Simulation summary

Crystal & Method & Remark & Result \\
\hline
amorphous B48N39C13 at 3.109 g/cm³ & r2SCAN+rVV10 & a learned potential made the glass; the glass is under strong stress; this method failed its lab check; its conductivities tend to be low & harmonic (Allen-Feldman) thermal conductivity at 100 K 0.459 W/(m·K); harmonic (Allen-Feldman) thermal conductivity at 150 K 0.901 W/(m·K); harmonic (Allen-Feldman) thermal conductivity at 200 K 1.36 W/(m·K); harmonic (Allen-Feldman) thermal conductivity at 250 K 1.79 W/(m·K); harmonic (Allen-Feldman) thermal conductivity at 400 K 2.69 W/(m·K); harmonic (Allen-Feldman) thermal conductivity at 500 K 3.05 W/(m·K) \\
amorphous Si73Ba17Ge10 oxide & r2SCAN+rVV10 & a learned potential made the glass; this method failed its lab check; its conductivities tend to be low & harmonic (Allen-Feldman) thermal conductivity at 100 K 0.370 W/(m·K); harmonic (Allen-Feldman) thermal conductivity at 150 K 0.494 W/(m·K); harmonic (Allen-Feldman) thermal conductivity at 200 K 0.580 W/(m·K); harmonic (Allen-Feldman) thermal conductivity at 250 K 0.641 W/(m·K); harmonic (Allen-Feldman) thermal conductivity at 400 K 0.753 W/(m·K); harmonic (Allen-Feldman) thermal conductivity at 500 K 0.794 W/(m·K) \\
non-crystalline Sn$_{0.39}$Ga$_{0.22}$Zn$_{0.22}$Al$_{0.17}$O$_{1.58}$ & r2SCAN+rVV10 & a learned potential made the glass; this method failed its lab check; its conductivities tend to be low & harmonic (Allen-Feldman) thermal conductivity at 100 K 0.434 W/(m·K); harmonic (Allen-Feldman) thermal conductivity at 150 K 0.588 W/(m·K); harmonic (Allen-Feldman) thermal conductivity at 200 K 0.695 W/(m·K); harmonic (Allen-Feldman) thermal conductivity at 250 K 0.772 W/(m·K); harmonic (Allen-Feldman) thermal conductivity at 400 K 0.894 W/(m·K); harmonic (Allen-Feldman) thermal conductivity at 500 K 0.932 W/(m·K) \\
non-crystalline lanthanum aluminum oxynitride (La$_{0.61}$Al$_{0.39}$O$_{1.39}$N$_{0.073}$) & r2SCAN+rVV10 & a learned potential made the glass; this method failed its lab check; its conductivities tend to be low & harmonic (Allen-Feldman) thermal conductivity at 600 K 0.851 W/(m·K) \\
non-crystalline TeO$_2$-Li$_2$O-ZnO (molar ratio 65:15:20) & r2SCAN+rVV10 & a learned potential made the glass; this method failed its lab check; its conductivities tend to be low & harmonic (Allen-Feldman) thermal conductivity at 600 K 0.565 W/(m·K) \\
amorphous Ge30As21Se49 & r2SCAN+rVV10 & a learned potential made the glass; this method failed its lab check; its conductivities tend to be low & harmonic (Allen-Feldman) thermal conductivity at 100 K 0.152 W/(m·K); harmonic (Allen-Feldman) thermal conductivity at 150 K 0.163 W/(m·K); harmonic (Allen-Feldman) thermal conductivity at 200 K 0.167 W/(m·K); harmonic (Allen-Feldman) thermal conductivity at 250 K 0.170 W/(m·K); harmonic (Allen-Feldman) thermal conductivity at 400 K 0.172 W/(m·K); harmonic (Allen-Feldman) thermal conductivity at 500 K 0.173 W/(m·K) \\
non-crystalline aluminum silicon oxynitride (Al$_{0.65}$Si$_{0.35}$O$_{0.891}$N$_{0.523}$) & r2SCAN+rVV10 & a learned potential made the glass; this method failed its lab check; its conductivities tend to be low & harmonic (Allen-Feldman) thermal conductivity at 600 K 1.69 W/(m·K) \\
non-crystalline Se$_{0.51}$As$_{0.49}$ & r2SCAN+rVV10 & a learned potential made the glass; this method failed its lab check; its conductivities tend to be low & harmonic (Allen-Feldman) thermal conductivity at 100 K 0.136 W/(m·K); harmonic (Allen-Feldman) thermal conductivity at 150 K 0.146 W/(m·K); harmonic (Allen-Feldman) thermal conductivity at 200 K 0.150 W/(m·K); harmonic (Allen-Feldman) thermal conductivity at 250 K 0.152 W/(m·K); harmonic (Allen-Feldman) thermal conductivity at 400 K 0.154 W/(m·K); harmonic (Allen-Feldman) thermal conductivity at 500 K 0.155 W/(m·K) \\
non-crystalline S$_{0.4}$Te$_{0.37}$Ge$_{0.13}$P$_{0.1}$ & r2SCAN+rVV10 & a learned potential made the glass; the alloy has partly unmixed; this method failed its lab check; its conductivities tend to be low & harmonic (Allen-Feldman) thermal conductivity at 100 K 0.124 W/(m·K); harmonic (Allen-Feldman) thermal conductivity at 150 K 0.133 W/(m·K); harmonic (Allen-Feldman) thermal conductivity at 200 K 0.137 W/(m·K); harmonic (Allen-Feldman) thermal conductivity at 250 K 0.140 W/(m·K); harmonic (Allen-Feldman) thermal conductivity at 400 K 0.143 W/(m·K); harmonic (Allen-Feldman) thermal conductivity at 500 K 0.143 W/(m·K) \\
non-crystalline Sb-Te (50 at.% Te, balance Sb) & r2SCAN+rVV10 & a learned potential made the glass; this method failed its lab check; its conductivities tend to be low & harmonic (Allen-Feldman) thermal conductivity at 100 K 0.153 W/(m·K); harmonic (Allen-Feldman) thermal conductivity at 150 K 0.159 W/(m·K); harmonic (Allen-Feldman) thermal conductivity at 200 K 0.162 W/(m·K); harmonic (Allen-Feldman) thermal conductivity at 250 K 0.163 W/(m·K); harmonic (Allen-Feldman) thermal conductivity at 400 K 0.164 W/(m·K); harmonic (Allen-Feldman) thermal conductivity at 500 K 0.164 W/(m·K) \\
amorphous In67Ga14Zn11Al8 oxide & r2SCAN+rVV10 & a learned potential made the glass; this method failed its lab check; its conductivities tend to be low & harmonic (Allen-Feldman) thermal conductivity at 100 K 0.440 W/(m·K); harmonic (Allen-Feldman) thermal conductivity at 150 K 0.577 W/(m·K); harmonic (Allen-Feldman) thermal conductivity at 200 K 0.671 W/(m·K); harmonic (Allen-Feldman) thermal conductivity at 250 K 0.735 W/(m·K); harmonic (Allen-Feldman) thermal conductivity at 400 K 0.833 W/(m·K); harmonic (Allen-Feldman) thermal conductivity at 500 K 0.862 W/(m·K) \\
non-crystalline hafnium lanthanum oxynitride (Hf$_{0.78}$La$_{0.22}$O$_{0.868}$N$_{0.682}$) & r2SCAN+rVV10 & a learned potential made the glass; this method failed its lab check; its conductivities tend to be low & harmonic (Allen-Feldman) thermal conductivity at 600 K 0.873 W/(m·K) \\
non-crystalline Si$_{0.5}$Mg$_{0.27}$Al$_{0.23}$O$_{1.61}$ & r2SCAN+rVV10 & a learned potential made the glass; this method failed its lab check; its conductivities tend to be low & harmonic (Allen-Feldman) thermal conductivity at 600 K 1.27 W/(m·K) \\
amorphous C61H26Si13 at 2.072 g/cm³ & r2SCAN+rVV10 & a learned potential made the glass; this method failed its lab check; its conductivities tend to be low & harmonic (Allen-Feldman) thermal conductivity at 100 K 0.367 W/(m·K); harmonic (Allen-Feldman) thermal conductivity at 150 K 0.570 W/(m·K); harmonic (Allen-Feldman) thermal conductivity at 200 K 0.733 W/(m·K); harmonic (Allen-Feldman) thermal conductivity at 250 K 0.860 W/(m·K); harmonic (Allen-Feldman) thermal conductivity at 400 K 1.10 W/(m·K); harmonic (Allen-Feldman) thermal conductivity at 500 K 1.18 W/(m·K) \\
non-crystalline Si$_{0.87}$Al$_{0.13}$O$_{1.94}$ & r2SCAN+rVV10 & a learned potential made the glass; the cells have voids; this method failed its lab check; its conductivities tend to be low & harmonic (Allen-Feldman) thermal conductivity at 100 K 0.458 W/(m·K); harmonic (Allen-Feldman) thermal conductivity at 150 K 0.641 W/(m·K); harmonic (Allen-Feldman) thermal conductivity at 200 K 0.770 W/(m·K); harmonic (Allen-Feldman) thermal conductivity at 250 K 0.863 W/(m·K); harmonic (Allen-Feldman) thermal conductivity at 400 K 1.03 W/(m·K); harmonic (Allen-Feldman) thermal conductivity at 500 K 1.09 W/(m·K) \\
non-crystalline AlLaO$_x$ (Al:La = 82:18) & r2SCAN+rVV10 & a learned potential made the glass; this method failed its lab check; its conductivities tend to be low & harmonic (Allen-Feldman) thermal conductivity at 600 K 1.37 W/(m·K) \\